Simulation summary

CaHfN2 in R-3m | r2SCAN (remark: without LO-TO splitting) | highest phonon wavenumber at q = 0 (without LO–TO splitting) 637 cm⁻¹